wurtzite aluminium nitride (P63mc), Zr–C complex (Zr_{Al}–C_{N}), charge -1, spin 1/2, about Cs symmetry, nucleus: N with 4 Al at 1.89 to 1.91 Å, 3.52 Å from the atom with the most spin / HSE (remark: rough, as it's sensitive to the k-mesh) / smallest-magnitude principal value of the ¹⁴N hyperfine tensor 4.16 MHz / ¹⁴N principal hyperfine coupling constant (middle by magnitude) 4.21 MHz / principal ¹⁴N hyperfine coupling constant of largest magnitude 4.88 MHz / core-polarization contribution to the ¹⁴N isotropic hyperfine coupling constant -0.01 MHz
wurtzite gallium(III) nitride (P63mc), vacancy–Ge complex (V_{N}–Ge_{Ga}), charge +1, spin 1/2, about C3v symmetry, nucleus: N with 4 Ga at 1.94 to 1.95 Å, 4.93 Å from the atom with the most spin, mean of 3 alike / HSE / smallest-magnitude principal value of the ¹⁴N hyperfine tensor 13.5 MHz / ¹⁴N principal hyperfine coupling constant (middle by magnitude) 13.6 MHz / principal ¹⁴N hyperfine coupling constant of largest magnitude 19.3 MHz / core-polarization contribution to the ¹⁴N isotropic hyperfine coupling constant -1.68 MHz
h-BN (P63/mmc), Al on B's site next to B on N's site, at the measured lattice, charge +1, spin 1/2, about Cs symmetry, nucleus: N with 3 B at 1.40 to 1.46 Å, 2.71 Å from the atom with the most spin, mean of 2 alike / HSE / smallest-magnitude principal value of the ¹⁴N hyperfine tensor -0.56 MHz / ¹⁴N principal hyperfine coupling constant (middle by magnitude) -1.00 MHz / principal ¹⁴N hyperfine coupling constant of largest magnitude 5.78 MHz / core-polarization contribution to the ¹⁴N isotropic hyperfine coupling constant -2.20 MHz